formula  symmetry  system  theory  work function [eV]
GaAlSbAs(0001) surface  R3m  terminated by Sb over Al  r²SCAN+rVV10  5.96
Co<sub>2</sub>MnGe(100) surface  Fm-3m  terminated by 2 Co over MnGe  r2SCAN  4.19
YIr<sub>6</sub>Ge<sub>3</sub>Si(0001) surface  P-6m2  terminated by Ir<sub>3</sub>Ge<sub>3</sub> over YIr<sub>3</sub>Si  r2SCAN  4.98
(O2)PdF5  P1  (013) surface, ending in F (out of (O2)PdF5) over O2PdF4 (out of (O2)PdF5) and (O2)PdF5  r²SCAN+rVV10  8.85
TmMn12  I-4m2  (101) surface, ending in Mn over 2 Mn  r2SCAN  4.08
Nb<sub>6</sub>MnRh(110) surface  Pm-3  terminated by half a layer of Nb over 2 Nb and MnRh  r2SCAN  3.55
LaCo3Ga2  P6/mmm  (20-21) surface, ending in half a plane of Ga over 2 Co  r2SCAN  3.81
Pt<sub>2</sub>B(100) surface  Pnnm  terminated by half a layer of Pt over B  r2SCAN  4.65
BiPdTe  P213  (111) surface, ending in Bi over 4 Pd  r²SCAN+rVV10  4.33
Cr<sub>3</sub>Al<sub>4</sub>(103) surface  I4/mmm  terminated by half a layer of Cr over Cr and Al  r2SCAN  3.99
Cu<sub>2</sub>HgSnSe<sub>4</sub>(100) surface  Pmn2<sub>1</sub>  terminated by HgSnSe<sub>2</sub> over Cu<sub>2</sub>Se<sub>2</sub>  r²SCAN+rVV10  5.18
CaMg<sub>2</sub>Au(100) surface  Cmcm  terminated by CaMg<sub>2</sub>Au over CaMg<sub>2</sub>Au  r2SCAN  3.33